## trigonal PtTe$_2$(0001)/tetragonal WSi$_2$(110) stack
r2SCAN+rVV10 results
work of separation: 1.26 J m⁻²
shortest nearest-neighbor distance across the interface: 2.66 Å
work function of PtTe$_2$ minus that of WSi$_2$: 0.151 eV

## cubic Co$_3$O$_4$(111)/orthorhombic ScAlN$_2$(100) [wurtzite (11-20)] stack
r2SCAN+rVV10 results
work of separation: 2.57 J m⁻²
shortest nearest-neighbor distance across the interface: 1.76 Å
dipole potential step across the interface: 0.696 eV

## P63/mmc Mg(10-11) on P3121 Te(10-10)
r2SCAN+rVV10 results
shortest nearest-neighbor distance across the interface: 2.69 Å
dipole potential step across the interface: -0.602 eV

## cubic TiPtSn(110)/cubic TlBr(110) stack
r2SCAN+rVV10 results
work of separation: 1.13 J m⁻²
shortest nearest-neighbor distance across the interface: 2.44 Å
dipole potential step across the interface: 0.252 eV

## yttrium rhodium silicide (Y$_4$Rh$_9$Si$_5$) [R-3m]
r2SCAN meta-GGA results
elastic shear modulus: 87 GPa
Young's modulus: 223 GPa

## hexagonal TaS$_2$(0001)/orthorhombic Cu$_3$Sn(021) stack
r2SCAN+rVV10 results
work of separation: 1.01 J m⁻²
shortest nearest-neighbor distance across the interface: 2.27 Å
work function of TaS$_2$ minus that of Cu$_3$Sn: 1.55 eV

## Ge/Zn0.5Mg0.5S0.1875Se0.8125 on GaAs(110)
HSE06 with spin–orbit coupling results
remark: this method failed a lab check: barrier for electrons
conduction-band edge of Zn$_{0.5}$Mg$_{0.5}$S$_{0.1875}$Se$_{0.8125}$ above that of Ge: 0.284 eV

## WSi$_2$N$_4$/SnSe$_2$ heterobilayer
HSE06 with r2SCAN's spin-orbit shift results
remark: unreliable, as it has next to no gap
computed E$_g$(SnSe$_2$): 1.45 eV
computed E$_g$(WSi$_2$N$_4$): 2.73 eV